{"formula": "ZB gallium(III) arsenide", "case": "Li substituting for Ga", "xc": "the study of a defect (r2SCAN, against HSE06's band edges)", "defect formation energy at mid-gap under the most favorable growth conditions [eV]": 1.00}